Calculations on a (100)-oriented GaAlP2 surface [P-4m2] (slab thickness = 17.3 Å) with LDA yield an electron affinity of 4.70 eV.
Calculations on Bi substituting for Ta in 1T-TaS2 [P-3m1] (25% Bi) with vdW-DF-cx yield a density of states within about 0.4 eV of the Fermi energy of 0.337 states/eV per atom.